Rh5Zn (P4/mmm), +2.4% biaxial strain in the (001) plane / SevenNet-0 (machine-learned potential) (remark: without LO-TO splitting) / highest phonon wavenumber at q = 0 (without LO–TO splitting) 194 cm^-1
YGaOSe$_2$ (P4/nmm), lattice fixed to that of YInOSe$_2$ / r²SCAN (remark: without LO-TO splitting) / highest phonon wavenumber at q = 0 (without LO–TO splitting) 483 cm^-1
AlBP2 (P-4m2) / r²SCAN (remark: without LO-TO splitting) / highest phonon wavenumber at q = 0 (without LO–TO splitting) 673 cm^-1
Ti$_2$NbSi$_2$ (P4/mbm), under uniaxial strain of +1.5% in the [110] direction / r²SCAN (remark: without LO-TO splitting) / highest phonon wavenumber at q = 0 (without LO–TO splitting) 467 cm^-1